Computed values

- TlHgInTe4 in No. 82: r2SCAN+rVV10 E_f -0.26 eV/atom